DFT results

compound, case, functional, remark, "scattering potential of the dopant for conduction electrons (product of cell volume and r.m.s. matrix element, wave vector change 0.54 Å⁻¹, 0.04 eV from the band edge) [eV Å³]"
"tungsten-doped cubic-phase SrTiO3 (Pm-3m) (W on 3.7% of Ti sites, 6.2×10²⁰ W atoms per cm³)", "periodic array of neutral dopants, at the undoped r2SCAN lattice, no spin-orbit coupling", r2SCAN, not checked against measurements, 100